First-principles data

compound  space group  system  theory  result
KRhI4  P2/c  -  r2SCAN+rVV10  crystal density 4.78 g/cm3; cohesive energy (E_coh) 2.76 eV per atom
ScNi4Sn  F-43m  double counting: fixed, kelvin: 600  PBEsol+DMFT at 600 K with a fixed double counting, paramagnetic  DMFT spectral gap in the paramagnetic state 0.0 eV; m*/m_band (DMFT) 1.4; DMFT Sommerfeld coefficient per mole of formula units 15.6 mJ/(mol K²); maximum persistent local moment μ_loc (one Cartesian component, paramagnetic DMFT) 0.1 μB; largest instantaneous local magnetic moment along one axis from DMFT 1.01 μB
AgMoF8  P21  -  r2SCAN+U  crystal density 3.56 g/cm3; signed distance to the hull of all other phases (positive above) 36 meV/atom
nickel tungstate (NiWO4)  P-421m  -  r2SCAN+U  current spin polarization P (maximized over direction) 0.0 %; maximum altermagnetic spin splitting 0.00 eV; mean altermagnetic band splitting 0.000 eV; energy by which the lowest altermagnetic ordering is favored over its best non-AM competitor -3.7 meV per magnetic atom